## CuAl7 intermetallic (#47)
PBEsol results
remark: doubtful
DOS within ~0.2 eV of EF: 0.381 states/eV per atom

## barium radium palladium oxide BaRaPdO3 (#15)
r2SCAN+rVV10 results
V/N: 17.9 Å^3/atom

## potassium iridium sulfide KIrS2 (#164)
PBEsol results
V/N: 19.9 Å^3/atom

## beryllium zinc sulfide BeZnS2 (#8)
PET-MAD-S 1.6+D3(BJ) (machine-learned potential) results
E_f: -1.17 eV/atom

## NiGaSn intermetallic (#216)
r2SCAN results
electron-phonon resistivity at 300 K: 7.1 μΩ·cm

## Hf2SnS2Se4 (#156), +2% [11-20] uniaxial strain, lateral dimensions fixed
r2SCAN+D3(BJ) results
frequency of the lowest Γ-point optical mode (negative values denote imaginary frequencies): 16.53 1/cm

## BaBiO2I (#107)
r2SCAN results
remark: without LO-TO splitting
highest Γ-point phonon frequency: 399 1/cm

## Zn2Ge3O8 (#12)
LDA results
remark: doubtful
hole conductivity effective mass (directional harmonic mean): 1.555 m0

## Al2SnSe (I-42d)
PET-OMAD-S (machine-learned potential) results
frequency of the lowest Γ-point optical mode (negative values denote imaginary frequencies): 57.98 1/cm

## ordered Ba2Mg0.5Zn0.5 (#123)
HISS results
DOS within ~0.2 eV of EF: 0.946 states/eV per atom
polycrystalline shear modulus in the Voigt-Reuss-Hill approximation: 9.54 GPa
modulus of elasticity (Hill average): 23.04 GPa
elastic stiffness constant C11: 29.46 GPa
elastic stiffness constant C12: 4.40 GPa
elastic stiffness constant C13: 7.39 GPa

## CdPbGeO4 (#26), (100) biaxial strain, ε∥ = +1.6%, ε⊥ = 0
LDA results
DOS within ~0.4 eV of EF: 0.141 states/eV per atom

## NbRhCu4 intermetallic (#216), at 6 GPa
HSE12 results
computed band gap: 0.00 eV

## Hf2Mo3Pt intermetallic (#166), same cell size and shape as Hf2Ta3Pt
MS-B86bl results
DOS within ~0.2 eV of EF: 1.050 states/eV per atom

## rubidium lithium magnesium oxide RbLiMgO2 (#12)
r2SCAN results
ε∞ (isotropic average): 2.906
directionally averaged long-wavelength refractive index: 1.705

## La2Y2PSbBi2 (#10)
r2SCAN results
remark: without LO-TO splitting
highest Γ-point phonon frequency: 220 1/cm

## MgZn3Se2Te2 (Amm2)
PET-OMAD-S (machine-learned potential) results
frequency of the lowest Γ-point optical mode (negative values denote imaginary frequencies): 41.36 1/cm